First-principles data

YScAgZn (space group F-43m, #216), (110) facet, 4.9 Å film; PET-OMAD-S (machine-learned potential); surface energy per unit area: 1.03 J/m2
TiNb2Si2 (space group P4/mbm, #127); vdW-DF2; electronic density of states near the Fermi level (within about 0.2 eV): 0.302 states/eV per atom
Zr4PtAg (space group P4/mmm); GGA-PBEsol; bulk modulus B: 130 GPa
BaSeS (space group Cmcm, #63); GLLB-SC; conduction-band effective mass: 0.93 m_e
Ti2RuNiSb2 (space group I-42d, #122); HISS; calculated E_g (direct): 0.903 eV
CdO, (10-10) film, about 13 Å thick; optB86b-vdW; IP: 5.82 eV
Ti2Ag (space group I4/mmm, #139), (100) facet, 5.8 Å film; BEEF-vdW; E_vac − E_F: 3.75 eV
Ta3Mo2 (space group P4/mmm), neutral Mo vacancy (site 1 of 2), 40-atom cell; r2SCAN meta-GGA; electronic density of states near the Fermi level (within about 0.4 eV): 0.898 states/eV per atom
Fe7Co (space group Fm-3m, #225); HISS; calculated energy band gap: 0.00 eV
ZrTiAg (space group P4/nmm, #129); GGA-PBEsol; bulk modulus B: 119 GPa
Pt2AgTe3 (space group P-3m1, #164), (0001) facet, 15.5 Å film; r2SCAN+SOC; E_vac − E_F: 4.64 eV
Ag2GeS2Te (space group Imm2); GGA-PBEsol; mean atomic volume: 24.4 Å^3/atom
Hf4ZrCu (space group P4/mmm, #123), (101) facet, 12.1 Å film; r2SCAN meta-GGA; electronic density of states near the Fermi level (within about 0.2 eV): 0.901 states/eV per atom
Y2PdAuAl4 (space group Amm2, #38), (010) facet, 6.5 Å film; r2SCAN+rVV10; electronic density of states near the Fermi level (within about 0.2 eV): 0.648 states/eV per atom
Hf3ZrCo2 (space group Pmc21, #26); r2SCAN meta-GGA; bulk modulus B: 135 GPa
Ga3AlP2Sb2 (space group Pmm2), neutral Ga-on-Al antisite, 32-atom cell; HSE06 hybrid DFT; calculated widest gap in the density of states around E_F: 0.920 eV; calculated energy separation between the highest filled and lowest empty states: 0.920 eV
Ru2IrCo (space group P-6m2, #187), nickel dopant on an iridium site (Ni_Ir), 25% Ni; DFT-LDA (remark: doubtful: the run may have ended in a false, metastable or unconverged electronic or spin state); electronic density of states near the Fermi level (within about 0.4 eV): 1.237 states/eV per atom; total magnetic moment per cell: 0.004 μ_B; maximum spin magnetic moment on a single atom: 0.003 μ_B
Au2HgSiSTe2Se (space group Cm, #8); HSE06 hybrid DFT; calculated energy band gap: 0.87 eV
RbKOsO2F4 (space group Cm); SevenNet-0 (machine-learned potential); G_H: 12.36 GPa; Young's modulus E in the Hill approximation: 31.95 GPa; highest phonon frequency at q = 0 for the cell used in the calculation: 907.5 cm-1; alloy formation enthalpy from the C2/m parent compounds K2OsO2F4 and Rb2OsO2F4: 1.803 meV per atom; Poisson's ratio ν_H in the Hill approximation: 0.292; longitudinal sound velocity v_l (polycrystalline): 2.982 km/s
YGeS (space group I4/mmm, #139), (100) facet, 3.7 Å film; DFT-LDA; electronic density of states near the Fermi level (within about 0.2 eV): 0.713 states/eV per atom
MgZn4O5 (space group Immm, #71), (010) facet, 8.5 Å film; GGA-PBEsol; surface energy per unit area: 0.81 J/m2
MgPSe3, bismuth dopant on a selenium site (Bi_Se) in a sheet, 1 in 24; DFT-LDA (remark: doubtful); IP: 5.43 eV
Co2NiIr2Al5 (space group Cm, #8); r2SCAN meta-GGA; E_form: -0.77 eV atom⁻¹
Sc2Cu2In (space group P4/mbm, #127), (100) facet, 3.6 Å film; r2SCAN meta-GGA; E_vac − E_F: 3.44 eV
Hf4Co7Ge6 (space group Im-3m), Nb substituting for Co (6-fold site), 1 in 14; r2SCAN meta-GGA; electronic density of states near the Fermi level (within about 0.4 eV): 0.478 states/eV per atom
InGa5Al2N8 (space group P-42m), neutral In interstitial, 32-atom cell, from the pure elements; r2SCAN meta-GGA; ΔE_f: 10.26 eV
CaAu8Al4 (space group C2/m, #12); r2SCAN meta-GGA; unit-cell edge length a: 10.64 Å; cell length b: 9.077 Å; cell parameter along the c axis: 5.573 Å
Ta7VC8 (space group P-1, #2), neutral tantalum monovacancy (v_Ta) (site 4 of 4), 32-atom cell; r2SCAN meta-GGA; electronic density of states near the Fermi level (within about 0.4 eV): 0.316 states/eV per atom
RbHgSbSe3 (space group P21/c, #14), (001) facet, 12.6 Å film; HISS; calculated E_g (direct): 2.275 eV
hexagonal caesium tetrafluoroaluminate (space group P-62m, #189), gallium dopant on an aluminum site (Ga_Al), 1 in 6; HSE06 hybrid DFT; energy of substitution: 3.73 eV
PtPd4Cu4 (space group I4/mmm, #139), neutral platinum on the copper site (Pt_Cu), 27-atom cell, from the pure elements; HSE06 hybrid DFT (remark: doubtful: it includes the strain energy of another functional's geometry); ΔE_f: 0.25 eV
Mg4SnGeO8 (space group Cm); HSE06 hybrid DFT; mean nearest-neighbour (NN) distance of germanium for a coordination number of 6: 1.932 Å; mean nearest-neighbour (NN) distance of tin for a coordination number of 6: 2.060 Å